Simulation summary

At the r2SCAN meta-GGA level, Li2MgSi (lithium magnesium silicide) (F-43m) shows a highest vibration at Γ, without the longitudinal shift of 360 cm⁻¹, a lowest optical vibration of 215 cm⁻¹ and a root-mean-square frequency of the vibrations of 260 cm⁻¹.
According to r2SCAN+rVV10, MgInGaS4 (magnesium indium gallium sulfide) (I-4) has a highest vibration at Γ, without the longitudinal shift of 362 cm⁻¹, a frequency of the strongest Raman line of 213 cm⁻¹, a scattering efficiency of the strongest Raman line above 50 cm⁻¹ of 1437.1 10⁻⁹ per cm and steradian, a scattering efficiency of all the Raman lines above 50 cm⁻¹, longitudinal ones aside of 2431.7 10⁻⁹ per cm and steradian and a share of the strongest Raman line in the area of all above 50 cm⁻¹, longitudinal ones aside of 59 %.